formula	space group	case	theory	result
MgScRhPd	-	(110)-cut slab, thickness ≈ 11 Å	DFT-PBEsol	unit-cell edge length a 4.474 Å; b lattice parameter 6.327 Å; average nearest-neighbour interatomic distance 2.671 Å; thickness between the outermost atoms 9.373 Å
ZrW4Mo5	P4/mmm	(101) surface, 12.4 Å film	r²SCAN+SOC	density of electronic states g(E) within roughly 0.2 eV on either side of the Fermi level 0.698 states/eV per atom
CaWO4	I41/a	Hf substituting for Ca, 10% Hf	DFT-PBEsol	total spin magnetic moment of the cell 2 μB
In2SbSe	#123	(1 1 0) surface plane, 8.9 Å thin film	DFT (LDA)	computed electronic band gap 0.00 eV